Computed values

At the r2SCAN+rVV10 shifted to the HSE06 gap level, orthorhombic Ca2CdBiP (No. 36) shows a computed offset of the absorption onset above the band gap of 0.27 eV, a lowest photon energy with direct absorption coefficient α_dir ≥ 10 μm⁻¹ of 2.05 eV, a direct-transition absorption coefficient α(589 nm) of 10 per μm and a theoretical maximum power conversion efficiency of a 0.5 μm thick solar cell from direct absorption of 23.7 %.